DFT results

A-lanthana, complex of Sr replacing La and Y replacing La, charge 0, spin 1/2, about C1 symmetry, nucleus: Y with 6 O at 2.21 to 2.47 Å, part of the defect, 2.42 Å from the atom with the most spin | DD-PBE0 on HSE06 geometries (remark: a lower, rearranged state exists; the isotropic part lacks core polarization) | isotropic HFCC of ⁸⁹Y 10.3 MHz | A_dip(⁸⁹Y) (A∥ = A_iso + 2A_dip) 0.29 MHz
TS2 of the HF2⁻-mediated Si-Ge bond cleavage with NH4⁺ in water for the SiGe model cluster Si(OH)3-GeH3, 3 further explicit waters, etchant at 1 mol/L, its parts already together, associative path; at this point: Si-Ge breaks | ωB97M-V/SMD//B3LYP-D4 | Si(central)–Ge(leaving) Wiberg index 0.25 | partial charge on the central Si from IAO population analysis 1.91 e | q_IAO(leaving Ge) -0.35 e
zinc-blende gallium phosphide, Ag replacing Ga, charge-state-specific ground-state geometry | HSE06 (remark: not checked against measurements) | defect relaxation volume in charge state -2 at E_F = E_VBM 5.3 Å³ | relaxation volume ΔV_rel of the -2 charge state, Fermi energy at the conduction band edge 11.7 Å³ | ∂E^f/∂ε_biax, (001) plane, tensile ε > 0, q = -2, E_F = VBM -33 meV/% | dE^f/dε under [110] uniaxial tension, charge state -2, E_F = E_V -16 meV/%
a free-standing (101) film of 6 cation layers cut from tetragonal (P42/nmc) ZrO2, indexed on a 3.6 × 3.6 × 5.2 Å cell, with 2 H2O taken up on each face, doped with 1 La for Zr and 1 interstitial H per 45 Å² cell, dopants in the second cation layer | PBEsol on r2SCAN+rVV10 geometries (remark: not checked against measurements; sensitive to the arrangement of H) | ΔE_vac(doped) − ΔE_vac(undoped) with ΔE_vac taken as dopant-side face minus far face 0.06 eV